At the DFT (r2SCAN) level, trigonal Hf$_8$C$_3$P$_2$N$_3$ [P-3m1] shows a nitrogen 2p occupation number per atom of 4.1 and a DOS-weighted average of E − E$_F$ over occupied N 2p states of -5.66 eV.

According to DFT (r2SCAN), monoclinic AgNa$_5$Si$_2$S$_7$ [C2/c] has an atomic volume of 21.7 Å³ per atom.

At the r²SCAN shifted to the HSE06 gap level, trigonal HfInSbO$_6$ [P-31c] shows a direct absorption edge (α = 1 μm⁻¹) of 4.12 eV, a calculated onset–gap separation (E$_{onset}$ − E$_{gap}$) of 0.14 eV, a direct absorption edge (α = 10 μm⁻¹) of 5.44 eV, a linear absorption coefficient (direct transitions, 589 nm) of 0.00 per μm and a photovoltaic efficiency limit of a 0.5 μm film from direct optical transitions of 0.0 %.

According to DFT (r2SCAN), monoclinic Sc$_6$CP$_2$S$_3$ [C2/m] has a real part of the relative permittivity at 633 nm of 8.8 and an optical dielectric constant (imaginary part, 633 nm) of 3.2.

At the DFT (r2SCAN) level, monoclinic KPuO$_{11}$N$_3$ [C2/c] shows an atomic volume of 14.1 Å³ per atom.

At the hybrid DFT (HSE06) level, CaBiTiO5 [P21/c] shows a calculated bandgap of 0.00 eV.

According to r²SCAN+U, PbMgMn2F8 [Cmmm] has a ⟨V$_{Bader}$⟩(Pb) of 21.1 Å3, a ⟨V$_{Bader}$⟩(Mg) of 4.6 Å3, a ⟨V$_{Bader}$⟩(Mn) of 10.6 Å3 and a ⟨V$_{Bader}$⟩(F) of 15.3 Å3.

At the DFT (r2SCAN) level, Li3Tl2RhO6 [C2/m] shows a r2SCAN band gap without spin-orbit coupling of 0.90 eV.

At the r²SCAN+rVV10 level, rhombohedral Y$_8$AsTe$_3$S$_3$ [R-3m] shows a calculated band gap including spin-orbit coupling of 0.00 eV.

At the DFT (r2SCAN) level, Nb4RhC2 [Cmcm] shows a niobium 4d occupation number per atom of 4.0, a DOS-weighted average of E − E$_F$ over occupied Nb 4d states of -3.16 eV, a rhodium 4d occupation number per atom of 8.2, a DOS-weighted average of E − E$_F$ over occupied Rh 4d states of -3.33 eV, a carbon 2p occupation number per atom of 3.2 and a DOS-weighted average of E − E$_F$ over occupied C 2p states of -4.34 eV.

According to DFT (r2SCAN), tetragonal Pt$_2$VTi [P4/mmm] has a Pugh ratio (K/G) of 1.87, a longitudinal acoustic velocity of 5.20 km s⁻¹, a transverse speed of sound of 2.91 km s⁻¹, an average sound velocity of 3.24 km s⁻¹, a Debye temperature T$_D$ of 392 K and a lower limit of lattice thermal conductivity of 1.0 W/m-K.

According to DFT (r2SCAN), tetragonal ZnAg$_2$Ba$_5$ [I4/mcm] has a stiffness matrix element C$_{11}$ of 25.9 GPa, a stiffness matrix element C$_{12}$ of 13.4 GPa, a stiffness matrix element C$_{13}$ of 13.3 GPa, a stiffness matrix element C$_{33}$ of 23.0 GPa, a stiffness matrix element C$_{44}$ of 6.0 GPa and a stiffness matrix element C$_{66}$ of 7.9 GPa.

At the DFT (r2SCAN) level, tetragonal Ir$_2$Y$_2$Sr [I4/mmm] shows a wavelength of the reflectance dip of 460 nm and a R at the reflectance dip of 41 %.

According to DFT (r2SCAN), orthorhombic RuCa$_2$P$_4$ [Pbca] has an elastic shear modulus of 57.3 GPa, a Young's modulus (Y) of 142 GPa, a Poisson's ratio (μ) of 0.24, a D$_{calc}$ of 3.74 g/cm3, an inverse volume compressibility of 88.9 GPa and an A^U of 0.83.

At the DFT (r2SCAN) level, rhombohedral ZnCu$_2$RhSc$_4$ [R-3m] shows a real part of the relative permittivity at 633 nm of -1.8 and an optical dielectric constant (imaginary part, 633 nm) of 10.

According to DFT (r2SCAN), Zr2Au3Ga [Fmmm] has an orbital-resolved DOS at E$_F$ for Zr 4d (eV⁻¹ per Zr atom) of 0.84, an orbital-resolved DOS at E$_F$ for Au 5d (eV⁻¹ per Au atom) of 0.086, an orbital-resolved DOS at E$_F$ for Ga 4s (eV⁻¹ per Ga atom) of 0.041 and an orbital-resolved DOS at E$_F$ for Ga 4p (eV⁻¹ per Ga atom) of 0.37.

According to DFT (r2SCAN), orthorhombic PtCoMo$_2$ [Pmmm] has a largest on-site spin moment (sphere-integrated) of 1.58 μ_B.

According to DFT (r2SCAN), La5Au2Ga [I4/mcm] has a calculated band gap including spin-orbit coupling of 0.00 eV.

At the DFT (r2SCAN) level, tetragonal CoMgY$_2$ [P4/mmm] shows an absorption cross section per unit volume of a small sphere in water from 400 to 700 nm of 19 μm²/μm³ and an absorption cross section per unit volume of a small sphere in water from 700 to 1350 nm of 7.2 μm²/μm³.

According to DFT (r2SCAN), Pd8PtGe2 [C2/m] has an E$_{form}$ of -0.30 eV atom⁻¹.

At the DFT (r2SCAN) level, rhombohedral Zn$_6$Ni$_3$Sr [R3m] shows an intensity reflection coefficient at 450 nm of 58 %, an intensity reflection coefficient at 550 nm of 56 %, an intensity reflection coefficient at 633 nm of 58 % and an intensity reflection coefficient at 650 nm of 59 %.

According to hybrid DFT (HSE06), Bi2Pd2O7 [Fd-3m] has a calculated minimum direct band gap of 1.63 eV, a calculated band gap including spin-orbit coupling of 1.52 eV and a calculated min. direct gap (incl. SOC) of 1.52 eV.

According to r²SCAN+rVV10, orthorhombic ZnY$_4$Te$_3$ [Cmmm] (remark: metallic, and in good metals electrons carry most of the heat) has a r²SCAN Wiedemann-Franz electronic thermal conductivity κ$_{el}$ at room temperature of 18 W/m-K, a Pugh ratio (K/G) of 1.84, a longitudinal acoustic velocity of 4.25 km s⁻¹, a transverse speed of sound of 2.39 km s⁻¹, an average sound velocity of 2.66 km s⁻¹, a Debye temperature T$_D$ of 260 K and a lower limit of lattice thermal conductivity of 0.54 W/m-K.

At the DFT (r2SCAN) level, hexagonal PdYSb [P6$_3$mc] shows an average Y Bader charge of 1.72 e, an average Pd Bader charge of -0.93 e and an average Sb Bader charge of -0.79 e.